First-principles data

r2SCAN+rVV10 predicts that Ca2In in Pnma, No. 62 has a net magnetic moment μ of 0.00 Bohr magnetons per atom.
r2SCAN+rVV10 gives Lu2TaReN6 in Pc a net magnetic moment μ of 0.00 Bohr magnetons per atom.
HSE predicts that TaO2F in P4/mmm, No. 123 has a net magnetic moment μ of 0.00 Bohr magnetons per atom.
r2SCAN+rVV10 gives SrY3As3 in P4/mmm a net magnetic moment μ of 0.07 Bohr magnetons per atom.
r2SCAN+rVV10 predicts that Li2HgSiTe4 in I-4, No. 82 has a net magnetic moment μ of 0.00 Bohr magnetons per atom.
HSE predicts that TlGa3O6 in Cm, No. 8 has a net magnetic moment μ of 0.00 Bohr magnetons per atom.
r²SCAN predicts that BaNH in R3m, No. 160 has a net magnetic moment μ of 0.00 Bohr magnetons per atom.
r²SCAN gives Cu2SiSeS2 in Imm2 a net magnetic moment μ of 0.00 Bohr magnetons per atom.